DFT results

| Compound | Space group | Case | Method | Remark | Result |
|---|---|---|---|---|---|
| tetragonal TbIrSi3 | I4mm | - | HSE | doubtful: the run may have ended in a false, metastable or unconverged electronic or spin state | mean density of states in a window of roughly ±0.2 eV centred on EF 0.948 states/eV per atom; spin polarisation near the Fermi level -78.10 %; maximum local spin moment 5.902 Bohr magnetons |
| Ta3MoW2Al2 | I4mm | - | LAK | - | mean density of states in a window of roughly ±0.4 eV centred on EF 0.578 states/eV per atom |
| trigonal InAl3PAs3 | P3m1 | N_P (next to 3 Al and 1 In), 1 out of 6 | MACE-MPA-0 (machine-learned potential) | - | substitutional energy 0.95 eV |
| CeMnNi4 | F-43m | Ba substituting for Ce, 1 in 4 | GGA-PBEsol | - | lattice parameter a 6.901 Å; avg. dopant–NN distance (16 neighbors) 2.970 Å; ΔV_atom/V_atom 2.474 % |